Calculated properties

aqueous cleavage of the Si-C bond of Si(OH)2-CH2 in the ring Si(OH)2CH2(SiH2CH2) (a cluster model of SiC or SiCO) by HF2⁻, with 3 extra explicit water molecules and 1 M etchant, via an associative route
functional: ωB97M-V/C-PCM//B3LYP-D4
remark: this method missed its lab check
Gibbs energy of the reactant complex relative to the separated reactants (25 °C): 15.0 kJ/mol
Gibbs energy of the first transition state relative to the separated reactants (Si-F forms, 25 °C): 61.9 kJ/mol
Gibbs energy of the intermediate relative to the separated reactants (adduct, 25 °C): 47.7 kJ/mol
Gibbs energy of the second transition state relative to the separated reactants (Si-C breaks and 2 H transfers, 25 °C): 76.4 kJ/mol
Gibbs energy of the product complex relative to the separated reactants (25 °C): -157.6 kJ/mol

gas-phase formation of HfCl₂I₂ and HCl from HfCl₃I and HI by protonolysis
functional: PW6B95-D3(BJ)//ωB97X-D3(BJ)
remark: the same calculation in ωB97M-V missed its lab check on transition metals' reaction enthalpies
reaction enthalpy at 298 K: 13.9 kJ/mol

reaction Rh(C2H4)2(acac)* → Rh(C2H4)(acac)* + C2H4* on Rh(111) precovered with 10.2 Si per nm², 1.57 nm² cell, acac: acetylacetonate
functional: harmonic transition-state theory on rev-vdW-DF2
remark: this method missed its lab check on clean surfaces' barriers; the surface itself rearranges; a bond is so stretched that an adsorbate may be little more than its pieces; an adsorbed state may be short-lived; no saddle was found on the path; may be too fast, as any rise to the separated fragments isn't counted; further bonds break past the saddle
log10 of the forward rate constant in s⁻¹ (200 °C): 9.3
log10 of the forward rate constant in s⁻¹ (300 °C): 10.5
log10 of the forward rate constant in s⁻¹ (400 °C): 11.5

purple plague (Fm-3m), W dissolved, rich limits from the elemental reference phases or the onset of spontaneous vacancy formation, neglecting secondary compound phases
functional: r²SCAN
remark: this method missed its lab check
equilibrium activation energy of diffusion by Al vacancies, from its most stable site (Au-rich): 2.59 eV
equilibrium activation energy of diffusion by Al vacancies, from its most stable site (Al-rich): 4.27 eV

Ir(EtCp)(chd) adsorbed on Ir(111) precovered with 5.6 NH per nm², 1.61 nm² cell, chd: 1,3-cyclohexadiene
functional: optB88-vdW//rev-vdW-DF2
remark: the same calculation in rev-vdW-DF2 missed its lab check on clean surfaces; the layer rearranges into a lower form than its reference; the search may have missed a lower arrangement of the layer; it binds differently on the clean surface
change in adsorption energy from the clean surface (positive if weaker): 0.38 eV

hafnia (Pca2₁), substitutional magnesium on the hafnium site, spin-polarized, total moment 0 μB at charge state 0 and 1 μB at charge state -1
functional: r²SCAN
remark: one charge is never the lowest (negative U); one vibration describes it poorly; such values missed their lab check
effective phonon energy (charge 0, along the 0/-1 configuration coordinate): 65 meV
Huang Rhys factor (charge -1, from the geometry of charge 0): 130
effective phonon energy (charge -1, along the 0/-1 configuration coordinate): 30 meV

wurtzite gallium nitride (P6₃mc), substitutional cadmium on the gallium site complexed with substitutional tin on the gallium site, charge +1, spin 1/2, about Cs symmetry, nucleus: N with 3 Ga at 1.95 Å and 1 Cd at 2.25 Å, with the most spin
functional: PBEsol on HSE06 geometries
isotropic ¹⁴N hyperfine coupling a: 7.85 MHz
axial ¹⁴N hyperfine coupling b (A∥ = a + 2b): 12.3 MHz
quadrupole coupling eQVzz/h of ¹⁴N: 1.21 MHz
net spin on the atom (in its Voronoi cell): 0.259 electrons

S_Ti defect 5.1 Å beneath the Si/Ti-terminated (0001) surface of Ti₅Si₃, S moves off-site on relaxation
functional: BEEF-vdW on rescaled rev-vdW-DF2 geometries
remark: the same calculation in rev-vdW-DF2 missed its lab check on pure metals
substitution energy (S taken from gaseous H2S minus H2, Ti returned to solid Ti): 0.60 eV

Os (P63/mmc), free-standing 1.08 nm thick (0001) film, 5 atomic layers, with 7.7 N atoms/nm² adsorbed in an ordered layer on the top face, 300 K, current along [11-20]
functional: r²SCAN
remark: not checked against measurements
ballistic conductance per width: 15.1 G₀/nm
ballistic conductance per cross-sectional area: 1.08 ×10¹⁵ S/m²
ratio to the bulk's ballistic conductance per area: 0.920
ratio to the bulk's conductivity (at the same constant relaxation time): 0.605
ratio to the clean film's ballistic conductance (along the same crystal direction): 0.687

bixbyite In2O3 (Ia-3), Rh on In's site, charge +2, spin 1, on the In site with 6 O at a mean 2.18 Å, about Ci symmetry
functional: r²SCAN on HSE06 geometries
net spin on all the In atoms: 0.02 electrons
net spin on all the O atoms: 0.89 electrons
net spin on all the Rh atoms: 1.08 electrons

the reaction AlHI2* → AlI2* + H* on Al/Cu-terminated η2-CuAl(001) (axes b < c < a)
functional: RPBE//rev-vdW-DF2
activation barrier from the adsorbed reactant: 0.75 eV
energy of the transition state relative to the gas-phase reactant: -0.75 eV

W(110) surface with a 1/2 ML (2×1) oxygen overlayer in threefold sites, F atom (in F5Mo; bonded to Mo; F-Mo 1.85 Å; one of 2 alike) of reacted MoF6 (split into F5Mo (on O and W) and F (on W)), adsorbate coverage of 0.88 per nm²
functional: RPBE ΔSCF on r²SCAN+rVV10 geometries
remark: its lab check passed, but had no case like this; other products may be lower
core-level F 1s binding energy (from the Fermi level, calibrated to one measured line): 683.76 eV

gallium zinc oxide (amorphous, 5 Ga per 1 Zn), Ga atom (with a share of the trapped electrons; neighbours O at 1.88, 1.91 and 1.94 Å; nearest metal Ga at 2.76 Å; 1.49 Å from the defect) at an O vacancy with one H 2.4 Å away (charge -1; as H on metal; the missing O was bonded to 3 Ga; the metals nearest to the vacant site are Ga at 1.5 Å, Ga at 1.7 Å, Ga at 2.1 Å, Ga at 3.1 Å and Zn at 3.4 Å)
functional: r²SCAN
remark: such values missed their lab check; a learned potential made the glass; metals trap two of the electrons
quadrupole coupling C_Q of ⁷¹Ga: -15.6 MHz
field-gradient asymmetry η: 0.87

interstitial H near the interface of ZrO2/SiO2 on Si(001), 0.7 Å into the amorphous SiO2 from interface 2, the first interface of SiO2 with ZrO2, bonded to 1 O at charge +1, bonded to 1 Si at charge -1
functional: HISS
remark: one site in one model; includes a wider rearrangement of the stack; its depth differs with its charge; the same calculation in HSE06 missed its lab check
transition level above valence band of Si (+1/-1): 0.61 eV

aluminum nitride (P6₃mc), (10-10) cleavage through a layer of substitutional Fe on Al sites, WZ phase, Fe coverage of the plane 1.62 nm⁻² = 1 per 4 primitive surface cells, cell charge q = 0, interlayer distance at the cut 1.79 Å, both surfaces Al–N terminated
functional: PBEsol on rescaled r²SCAN geometries
remark: not checked against measurements; may depend on the slab's thickness
change in the relaxed work of separation per Fe atom (its segregation energy from the crystal to the new surface, negative if it embrittles): -0.73 eV
relative change in the relaxed work of separation (from the pure crystal's): -4.0 %
relaxed work of separation (both faces together): 4.50 J/m²

*CHCHCHCHC → *CHCHCH + *CHC on the Si-terminated (110) facet of Mo₅Si₃
functional: rev-vdW-DF2
remark: not checked against measurements
reaction energy (each species adsorbed separately): 0.24 eV

gas-phase formation of GaI₃ and CH₄ from Ga(CH₃)I₂ and HI by protonolysis
functional: CCSD(T)//ωB97X-D3(BJ)
remark: the same calculation in ωB97M-V missed its lab check on activation energies; its basis overbinds saddles with such heavy atoms, so the barrier is probably too low
activation enthalpy at 298 K (from separated reactants, singlet path): 50.2 kJ/mol

amorphous multicomponent oxide with In, Ga and Zn cations in a mole ratio of 1:3:6, random atom, defects: none
functional: LAK ΔSCF on r²SCAN geometries
remark: not checked against measurements; a learned potential made the glass
core-level O 1s binding-energy shift (relative to its element's mean in the defect-free film, mean over 64 sites): -0.04 eV
core-level O 1s binding-energy shift (relative to its element's mean in the defect-free film, lowest of 64 sites): -1.22 eV
core-level O 1s binding-energy shift (relative to its element's mean in the defect-free film, highest of 64 sites): 1.30 eV
scatter (1σ) of the core-level O 1s binding-energy shift (over 64 sites): 0.46 eV
core-level O 1s binding-energy shift (relative to its element's mean in the defect-free film, mean over the 8 sites where it's bonded to 2 Ga and 1 Zn): 0.43 eV
core-level O 1s binding-energy shift (relative to its element's mean in the defect-free film, mean over the 3 sites where it's bonded to 2 Ga and 2 Zn): 0.66 eV

α-cristobalite SiO2(101) with 4.9 single silanols per nm², band of the antisymmetric Hf-Cl stretch of Cl bonded to Hf (one mode per cell) at the reacting site after the step Mg-O-H* + HfCl4 → Mg-O-HfCl3* + HCl (earlier: MgCp2 binds at O-H and loses Cp as CpH, then H2O replaces the grafted group's Cp with OH, releasing CpH), 1.6 nm² cell
functional: PBEsol
remark: not checked against measurements; the product may have lower forms; less sure, as it couples to atoms that were held
infrared intensity (per cell, field normal to the surface): 39 km/mol

W transport along the (20-21)/[1-210] symmetric tilt grain boundary in hexagonal close-packed Ru
functional: RPBE
remark: the same calculation in r2SCAN missed its lab check
energy of the substitutional W above the most stable state of W there: 0.00 eV
energy of the pair of substitutional W and a vacancy on Ru sites above the most stable state of W there: 1.73 eV

aqueous cleavage of the Si-Sb bond of SiF3-SbH2 (a cluster model of antimony-doped silicon) by water, associative mechanism, in pure water, 3 extra water molecules treated explicitly
functional: r²SCAN-D4/SMD//B3LYP-D4
remark: this method missed its lab check
Gibbs energy of the reactant complex relative to the separated reactants (25 °C): 26.1 kJ/mol
Gibbs energy of the first transition state relative to the separated reactants (Si-O forms and H transfer, 25 °C): 55.1 kJ/mol
Gibbs energy of the first intermediate relative to the separated reactants (adduct, 25 °C): 7.9 kJ/mol
Gibbs energy of the second transition state relative to the separated reactants (Si-Sb breaks, 25 °C): 45.7 kJ/mol
Gibbs energy of the second intermediate relative to the separated reactants (with the bond broken and a new group on the center, 25 °C): 28.9 kJ/mol
Gibbs energy of the third transition state relative to the separated reactants (3 H transfers, 25 °C): 26.7 kJ/mol

the reaction Ni(dmap)2* → Ni(dmap)* + dmap* on Ni/Si-terminated NiSi(111) precovered with 2.6 N(CH3)2 per nm², 1.54 nm² cell, dmap: 1-dimethylamino-2-propoxide
functional: RPBE//rev-vdW-DF2
remark: the layer rearranges into a higher form than its reference, and a lower one may exist; the reactant is unbound in this method, so this means little
activation barrier from the adsorbed reactant: 0.11 eV

tantalum aluminum carbide (Ta₂AlC) (P6₃/mmc), substitutional rhodium on the carbon site
functional: r²SCAN
magnetic moment of Rh: 0 μB
relaxation volume: 9.7 Å³
shortest Rh-C distance: 2.16 Å
shortest Rh-Ta distance: 2.57 Å
shortest Rh-Al distance: 2.75 Å

amorphous In-Ga-Zn oxide (In:Ga:Zn = 1:4:1), O atom (bonded to 2 In and 1 Ga; 2.91 Å from the defect) at interstitial H (charge -1; as H on metal; nearest metals Ga at 1.5 Å, Ga at 2.6 Å, Ga at 2.6 Å, In at 2.9 Å and Zn at 3.2 Å)
functional: HSE06 on r²SCAN geometries
remark: such values missed their lab check; a learned potential made the glass; usually not the lowest form at this charge; includes a lasting rearrangement of the glass
quadrupole coupling C_Q of ¹⁷O: 5.71 MHz